First-principles data

NbVNi (Amm2, No. 38), Ta substitutional on vanadium (Ta_V) (site 1 of 3), 1 in every 12 substituted | DFT-r2SCAN | a-axis lattice constant 8.073 Å | unit-cell edge length b 4.896 Å | c-axis length 8.497 Å | average distance from the impurity site to the 6 nearest atoms 2.532 Å | per-atom volume change ΔV/V_0 1.144 %
La2WN4 (Fddd, No. 70) | DFT-HSE06 | calculated bandgap energy 2.41 eV
CaMg2CdTeSe3 (Immm) | rMS-RPBEl (remark: doubtful: the cell and its end members may not have kept one structure) | energy relative to the composition-weighted average of CaMg2CdSe4 and CaMg2CdTe4 in their I4/mmm forms 32.93 meV atom⁻¹
Ti2MoCu (Fm-3m, No. 225) | HSEsol | calculated bandgap energy 0.00 eV
NbV2 (Fd-3m, No. 227), neutral Nb vacancy (Vac_Nb), periodic cell with 24 atoms | HISS+SOC (remark: doubtful: the average over energy may be far from the value at the Fermi level itself, and can even change the other way) | DOS near E_F (about ±0.4 eV) 0.775 states/eV per atom
LaBiO2Br2 (P4mm, No. 99) | DFT-PBEsol | a-axis lattice constant 4.018 Å | c-axis length 7.635 Å | density 7.270 g/cm3 | mean nearest-neighbor separation 2.631 Å | average distance between La and its 4 nearest neighbours 2.378 Å
MgTiCuIn (P4mm, No. 99), (110) face, thickness t = 10.7 Å | DFT-HSE06 | DOS near E_F (about ±0.2 eV) 0.685 states/eV per atom
TbRu2P2 (I4/mmm, No. 139) | PBEsol+DMFT | largest lasting magnetic moment of any d shell in the paramagnetic regime 0.055 μB | max. d-shell μ_inst 1.439 μB | quasiparticle mass enhancement factor m*/m_b 1.073
MgPd3O6 (Cmmm, No. 65), Na substitutional on Mg (Na_Mg), 1 in every 4 substituted | PET-OMat-S+D3(BJ) (machine-learned potential) | energy of substitution 3.08 eV
L12 MnNi3, Cu substitutional on Ni (Cu_Ni), 1 in every 24 substituted | r2SCAN+rVV10 | DOS near E_F (about ±0.4 eV) 0.648 states/eV per atom | spin polarization ratio near the Fermi energy -27.81 % | net spin magnetization integrated over the cell 44.03 μB | maximum local spin moment 3.631 μB
CaMgNiGe2 (I-4m2, No. 119), Sc substitutional on Ca (Sc_Ca), 1 in every 5 substituted | DFT-PBEsol | DOS near E_F (about ±0.4 eV) 0.392 states/eV per atom
InCuGa2O4 (P-6m2, No. 187), (11-20) face, thickness t = 4.5 Å | DFT-PBEsol | electron affinity 4.22 eV